First-principles data

With r²SCAN+rVV10, we obtain for the reaction Si-H + H2O → Si-OH + H2 of one molecule with one Si-H bond in a-SiC:H (42 at.% H, Si<sub>40</sub>C<sub>44</sub>H<sub>60</sub>) (at one 1.49 Å bond picked for a low transition state, with the attacked Si bonded to H at 1.49, C at 1.86, C at 1.90 and C at 1.92 Å, and the leaving H to 1 Si, before the molecule comes) (remark: the glass is a bond-switching model) a Bader effective charge of the Si being attacked of 2.72 e and an atoms-in-molecules (AIM) net charge of the leaving hydrogen of -0.67 e. With r²SCAN+rVV10, we obtain for the reaction Si-F + H2O → Si-OH + HF of one molecule with one Si-F bond in fluorinated silica glass (SiOF) at 7 at.% F (simulated as Si<sub>36</sub>F<sub>8</sub>O<sub>68</sub>) (at one 1.58 Å bond picked for a low transition state, with the attacked Si bonded to 1 F and 3 O, and the leaving F to 1 Si, before the molecule comes) (remark: the glass is a bond-switching model) a Bader effective charge of the Si being attacked of 3.27 e and an atoms-in-molecules (AIM) net charge of the leaving fluorine of -0.84 e. With r²SCAN+rVV10, we obtain for the reaction Si-CH3 + H2S → Si-SH + CH4 of one molecule with one Si-CH3 bond in hydrogenated amorphous silicon carbonitride (SiCN:H) with 39% H (modelled as Si36N22C28H54) (at one 1.87 Å bond picked for a low transition state, with the attacked Si bonded to 1 N and 3 C, and the leaving C to 3 H and 1 Si at angles of 111°, 111° and 112° to the bond, with the molecule beside it, before it reacts) (remark: the glass is a bond-switching model) a Bader effective charge of the Si being attacked of 2.88 e, an atoms-in-molecules (AIM) net charge of the leaving carbon of -0.71 e, a Bader charge of the molecule-derived S of 0.07 e and a Bader charge of the transferred hydrogen of -0.03 e. Calculations on the reaction Si-O + H2 → Si-H + H-O of one molecule with one Si-O bond in amorphous carbon-doped silicon oxide (SiCOH) with a methyl/Si molar ratio of one third (represented by Si<sub>30</sub>C<sub>10</sub>O<sub>55</sub>H<sub>30</sub>) (at a representative 1.61 Å Si–O bond, attacked Si coordinated by 4 O, leaving O by 2 Si, Si–O–Si angle 132°, before adsorption of the molecule) with r²SCAN+rVV10 (remark: the glass is a bond-switching model) yield a Bader effective charge of the Si being attacked of 3.27 e and an atoms-in-molecules (AIM) net charge of the leaving oxygen of -1.63 e. Calculations on the reaction Si-N + CH3OH → Si-OCH3 + H-N of one molecule with one Si-N bond in hydrogenated amorphous silicon nitride (a-SiN:H, 20 at.% H, Si<sub>44</sub>N<sub>62</sub>H<sub>26</sub> supercell) (at one 1.76 Å bond picked as typical, with the attacked Si bonded to 4 N, and the leaving N to 1 H and 2 Si at angles of 103° and 121° to the bond, before the molecule comes) with r²SCAN+rVV10 (remark: the glass is a bond-switching model) yield a Bader effective charge of the Si being attacked of 3.08 e and an atoms-in-molecules (AIM) net charge of the leaving nitrogen of -1.95 e. Calculations on the reaction Si-O + H2O → Si-OH + H-O of one molecule with one Si-O bond in a-SiOₓ (x = 1.5, Si<sub>44</sub>O<sub>66</sub> model) (after reaction at a typical 1.6 Å bond between the Si under attack (4 O neighbors) and the leaving O (2 Si neighbors, bond angle 156°)) with r²SCAN+rVV10 (remark: the glass is a bond-switching model; the attacked bond doesn't fully break) yield a Bader effective charge of the Si being attacked of 3.28 e, an atoms-in-molecules (AIM) net charge of the leaving oxygen of -1.52 e, a Bader charge of the molecule-derived O of -1.43 e and a Bader charge of the transferred hydrogen of 0.68 e. With r²SCAN+rVV10, we obtain for the reaction Si-O + H2O → Si-OH + H-O of one molecule with one Si-O bond in ordinary-density a-SiO<sub>2</sub> constructed with a bond-switching algorithm (at a representative 1.62 Å Si–O bond, attacked Si coordinated by 4 O, leaving O by 2 Si, Si–O–Si angle 157°, before adsorption of the molecule) (remark: the glass is a bond-switching model) a Bader effective charge of the Si being attacked of 3.27 e and an atoms-in-molecules (AIM) net charge of the leaving oxygen of -1.65 e. With r²SCAN+rVV10, we obtain for the reaction Si-C + NH3 → Si-NH2 + H-C of one molecule with one Si-C bond in Si<sub>32</sub>C<sub>16</sub>O<sub>48</sub>H<sub>32</sub> supercell representing OSG (SiCOH) with one CH<sub>2</sub> bridge per three oxygen bridges (single typical site prior to adsorption: bond length 1.87 Å, Si to be attacked with 2 O and 2 C neighbors, departing C with 2 H and 2 Si neighbors at 108°, 108° and 120° to the bond) (remark: the glass is a bond-switching model) a Bader effective charge of the Si being attacked of 3.03 e and an atoms-in-molecules (AIM) net charge of the leaving carbon of -1.44 e. With r²SCAN+rVV10, we obtain for the reaction Si-N + NH3 → Si-NH2 + H-N of one molecule with one Si-N bond in hydrogenated amorphous SiCN with 21 atomic percent hydrogen (simulated as Si<sub>46</sub>N<sub>32</sub>C<sub>26</sub>H<sub>28</sub>) (at one 1.81 Å bond picked as typical, with the attacked Si bonded to 3 N and 1 C, and the leaving N to 3 Si at angles of 113° and 121° to the bond, in the product) (remark: the glass is a bond-switching model; other bonds change too) a Bader effective charge of the Si being attacked of 3.00 e, an atoms-in-molecules (AIM) net charge of the leaving nitrogen of -1.94 e, a Bader charge of the molecule-derived N of -1.66 e and a Bader charge of the transferred hydrogen of 0.38 e. With r²SCAN+rVV10, we obtain for the reaction Si-N + H2 → Si-H + H-N of one molecule with one Si-N bond in amorphous Si3N4 (at one 1.66 Å bond picked for a low transition state and for a low product, with the attacked Si bonded to 4 N, and the leaving N to 2 Si at an angle of 113° to the bond, with the molecule beside it, before it reacts) (remark: a learned potential made the glass) a Bader effective charge of the Si being attacked of 3.06 e, an atoms-in-molecules (AIM) net charge of the leaving nitrogen of -2.18 e, an AIM charge on the attacking hydrogen atom from the reactant molecule of -0.25 e and a Bader charge of the transferred hydrogen of 0.18 e. With r²SCAN+rVV10, we obtain for the reaction Si-O + HBr → Si-Br + H-O of one molecule with one Si-O bond in amorphous Si2N2O (at one 1.64 Å bond picked as typical, with the attacked Si bonded to 1 O and 3 N, and the leaving O to 2 Si at an angle of 126° to the bond, in the product) (remark: a learned potential made the glass; other bonds change too) a Bader effective charge of the Si being attacked of 2.96 e, an atoms-in-molecules (AIM) net charge of the leaving oxygen of -1.50 e, a Bader charge of the molecule-derived Br of -0.66 e and a Bader charge of the transferred hydrogen of 0.66 e. Calculations on the reaction Si-O + H2 → Si-H + H-O of one molecule with one Si-O bond in OSG network (SiCOH) of composition Si<sub>27</sub>C<sub>18</sub>O<sub>45</sub>H<sub>54</sub> with 1.5 silicon atoms per CH3 group (in the product state for one 1.63 Å bond selected for its low-energy transition state, attacked Si coordinated to 3 O and 1 C, leaving O to 2 Si at 134° to that bond) with r²SCAN+rVV10 (remark: the glass is a bond-switching model) yield a Bader effective charge of the Si being attacked of 3.00 e, an atoms-in-molecules (AIM) net charge of the leaving oxygen of -1.47 e, an AIM charge on the attacking hydrogen atom from the reactant molecule of -0.67 e and a Bader charge of the transferred hydrogen of 0.65 e. Calculations on the reaction Si-O + HBr → Si-Br + H-O of one molecule with one Si-O bond in Si<sub>22</sub>C<sub>22</sub>O<sub>33</sub>H<sub>66</sub> model of organosilicate glass (SiCOH) with a methyl-to-silicon ratio of 1 (at one 1.65 Å bond picked for a low product, with the attacked Si bonded to 3 O and 1 C, and the leaving O to 2 Si at an angle of 128° to the bond, at the transition state) with r²SCAN+rVV10 (remark: the glass is a bond-switching model) yield a Bader effective charge of the Si being attacked of 2.95 e, an atoms-in-molecules (AIM) net charge of the leaving oxygen of -1.48 e, a Bader charge of the molecule-derived Br of -0.65 e and a Bader charge of the transferred hydrogen of 0.63 e. With r²SCAN+rVV10, we obtain for the reaction Si-Si + NH3 → Si-NH2 + H-Si of one molecule with one Si-Si bond in amorphous H<sub>12</sub>Si<sub>108</sub> (a-Si:H, 10 at.% H) (at one 2.49 Å bond picked for a low transition state, with the attacked Si bonded to 4 Si, and the leaving Si to 4 Si at angles of 82°, 111° and 132° to the bond, before the molecule comes) (remark: a learned potential made the glass) a Bader effective charge of the Si being attacked of -0.03 e and an atoms-in-molecules (AIM) net charge of the leaving silicon of -0.03 e. With r²SCAN+rVV10, we obtain for the reaction Si-OH + HF → Si-F + H2O of one molecule with one Si-OH bond in non-crystalline SiO<sub>2</sub> with 1 mol of OH per 6 mol of Si (simulation cell Si<sub>36</sub>O<sub>75</sub>H<sub>6</sub>) (at one 1.6 Å bond picked for a low product, with the attacked Si bonded to 4 O, and the leaving O to 1 H and 1 Si at an angle of 118° to the bond, at the transition state) (remark: the glass is a bond-switching model; the highest of 2 saddles) a Bader effective charge of the Si being attacked of 3.27 e, an atoms-in-molecules (AIM) net charge of the leaving oxygen of -1.43 e, a Bader charge of the molecule-derived F of -0.81 e and a Bader charge of the transferred hydrogen of 0.69 e. With r²SCAN+rVV10, we obtain for the reaction Si-O + NH3 → Si-NH2 + H-O of one molecule with one Si-O bond in vitreous Si<sub>4</sub>O<sub>5</sub>N<sub>2</sub> (product state for one representative 1.61 Å bond, attacked Si coordinated to 3 O and 1 N, leaving O coordinated to 2 Si at 131° to that bond) (remark: a learned potential made the glass; the attacked bond doesn't fully break) a Bader effective charge of the Si being attacked of 3.20 e, an atoms-in-molecules (AIM) net charge of the leaving oxygen of -1.48 e, a Bader charge of the molecule-derived N of -1.62 e and a Bader charge of the transferred hydrogen of 0.66 e. Calculations on the reaction Si-O + H2O → Si-OH + H-O of one molecule with one Si-O bond in amorphous Na2Si2O5 (at one 1.67 Å bond picked for a low product, with the attacked Si bonded to 4 O, and the leaving O to 2 Si and 1 Na at angles of 92° and 150° to the bond, in the product) with r²SCAN+rVV10 (remark: a learned potential made the glass; other bonds change too) yield a Bader effective charge of the Si being attacked of 3.22 e, an atoms-in-molecules (AIM) net charge of the leaving oxygen of -1.53 e, a Bader charge of the molecule-derived O of -1.49 e and a Bader charge of the transferred hydrogen of 0.66 e. With r²SCAN+rVV10, we obtain for the reaction Si-O + HF → Si-F + H-O of one molecule with one Si-O bond in amorphous MgSiO3 (at one 1.62 Å bond picked as typical, with the attacked Si bonded to 4 O, and the leaving O to 1 Si and 2 Mg at angles of 98° and 130° to the bond, before the molecule comes) (remark: a learned potential made the glass) a Bader effective charge of the Si being attacked of 3.22 e and an atoms-in-molecules (AIM) net charge of the leaving oxygen of -1.63 e. Calculations on the reaction Si-O + H2O → Si-OH + H-O of one molecule with one Si-O bond in vitreous Y<sub>2</sub>Si<sub>2</sub>O<sub>7</sub> (at one 1.62 Å bond picked for a low transition state, with the attacked Si bonded to 4 O, and the leaving O to 1 Si and 2 Y at angles of 94° and 126° to the bond, in the product) with r²SCAN+rVV10 (remark: a learned potential made the glass; other bonds change too; the attacked bond doesn't fully break) yield a Bader effective charge of the Si being attacked of 3.23 e, an atoms-in-molecules (AIM) net charge of the leaving oxygen of -1.46 e, a Bader charge of the molecule-derived O of -1.44 e and a Bader charge of the transferred hydrogen of 0.64 e. With r²SCAN+rVV10, we obtain for the reaction Si-O + H2O → Si-OH + H-O of one molecule with one Si-O bond in BPSG dielectric containing three boron and two phosphorus atoms per 14 silicon atoms (represented by Si<sub>28</sub>B<sub>6</sub>P<sub>4</sub>O<sub>75</sub>) (at the top of the barrier, for one 1.62 Å bond picked for a low TS, first shell of attacked Si: 4 O, of leaving O: 2 Si, angle at that O: 144°) (remark: the glass is a bond-switching model) a Bader effective charge of the Si being attacked of 3.26 e, an atoms-in-molecules (AIM) net charge of the leaving oxygen of -1.55 e, a Bader charge of the molecule-derived O of -1.44 e and a Bader charge of the transferred hydrogen of 0.66 e. With r²SCAN+rVV10, we obtain for the reaction Si-O + H2 → Si-H + H-O of one molecule with one Si-O bond in P-doped amorphous SiO2 (PSG) with eight Si atoms for every P atom (simulation cell Si<sub>32</sub>P<sub>4</sub>O<sub>74</sub>) (at the TS for cleavage of one typical Si–O bond (length 1.63 Å, Si–O–Si angle 130°, Si center bound to 4 O, departing O to 2 Si)) (remark: the glass is a bond-switching model) a Bader effective charge of the Si being attacked of 3.21 e, an atoms-in-molecules (AIM) net charge of the leaving oxygen of -1.53 e, an AIM charge on the attacking hydrogen atom from the reactant molecule of -0.53 e and a Bader charge of the transferred hydrogen of 0.50 e. With r²SCAN+rVV10, we obtain for the reaction Si-O + H2 → Si-H + H-O of one molecule with one Si-O bond in amorphous SiOCN with 11 at.% H (Si<sub>40</sub>O<sub>40</sub>N<sub>18</sub>C<sub>10</sub>H<sub>14</sub> model) (at one 1.62 Å bond picked as typical, with the attacked Si bonded to 3 O and 1 N, and the leaving O to 2 Si at an angle of 120° to the bond, before the molecule comes) (remark: the glass is a bond-switching model) a Bader effective charge of the Si being attacked of 3.21 e and an atoms-in-molecules (AIM) net charge of the leaving oxygen of -1.64 e. Calculations on the reaction Si-O + HF → Si-F + H-O of one molecule with one Si-O bond in amorphous Hf2Si2O5N2 (at one 1.64 Å bond picked for a low transition state and for a low product, with the attacked Si bonded to 3 O and 1 N, and the leaving O to 1 Si and 2 Hf at angles of 90° and 138° to the bond, at the transition state) with r²SCAN+rVV10 (remark: a learned potential made the glass; other bonds change too; the attacked bond doesn't fully break) yield a Bader effective charge of the Si being attacked of 3.18 e, an atoms-in-molecules (AIM) net charge of the leaving oxygen of -1.52 e, a Bader charge of the molecule-derived F of -0.81 e and a Bader charge of the transferred hydrogen of 0.71 e. With r²SCAN+rVV10, we obtain for the reaction Si-N + NH3 → Si-NH2 + H-N of one molecule with one Si-N bond in Si-rich a-SiN:H with 13 at.% H (Si<sub>52</sub>N<sub>56</sub>H<sub>16</sub> model) (post-reaction configuration for one typical 1.75 Å bond, original first shell of the attacked Si: 4 N, of the leaving N: 3 Si at 118° and 127° to the bond) (remark: the glass is a bond-switching model; the attacked bond doesn't fully break) a Bader effective charge of the Si being attacked of 3.10 e, an atoms-in-molecules (AIM) net charge of the leaving nitrogen of -2.00 e, a Bader charge of the molecule-derived N of -1.57 e and a Bader charge of the transferred hydrogen of 0.43 e.